Simulation summary

formula & system & method & scissile B–Cl bond distance [Å] & MBO(B–Cl) for the bond broken during the reaction & scissile H–O bond distance [Å] & MBO(H–O) for the bond broken during the reaction & separation of the boron and oxygen atoms between which the reaction forms a bond [Å] & MBO of the B–O bond that forms in the reaction \\
\hline
BCl2OH···H2O precursor complex on the gas-phase protolysis pathway to BCl(OH)2 + HCl & singlet spin state & ωB97X-D3(BJ) & 1.78 & 1.18 & 0.97 & 0.98 & 3.40 & 0.00 \\